Y$_3$Ag$_2$Al (P$\bar{3}$m1) by PET-OMAD-S (machine-learned potential) -> elastic tensor component C$_{44}$ 26.25 GPa, Poisson's ratio (Hill) 0.320, polycrystalline longitudinal elastic wave velocity v$_l$ 4.107 km/s, transverse sound velocity v$_t$ of the polycrystalline aggregate 2.114 km/s, Debye temperature from elastic wave velocities 247.7 K
TaB (Cmcm), +1.5% uniaxial strain along [001], other dimensions held by rSCAN -> density of states N(E) averaged over approximately E$_F$ ± 0.2 eV 0.200 states/eV per atom, ⟨v$_F$⟩ 6.609 10⁵ m/s